{"formula": "gaseous Fe(CO)4(PMe3)", "case": "name: tetracarbonyl(trimethylphosphine)iron", "xc": "ωB97X-D3(BJ)", "shortest center-to-ligand Fe-C distance [Å]": 1.781, "largest Fe–C separation between centre and ligand [Å]": 1.797, "internuclear separation R(Fe–P) [Å]": 2.198, "narrowest C–Fe–C angle [deg]": 93, "largest angle subtended at Fe by two C atoms [deg]": 120, "minimum bond angle θ(C–Fe–P) [deg]": 87}
{"formula": "gaseous Fe(dmbd)(CO)3⁻", "case": "doublet, rearranged, anion of: tricarbonyl(2,3-dimethylbutadiene)iron", "xc": "ωB97X-D3(BJ)", "shortest iron–carbon distance [Å]": 1.774}